DFT results

DFT (LDA) predicts that Ge2Pd3PtSi2 (Pm, monoclinic) has a heat of formation of -0.58 eV atom⁻¹.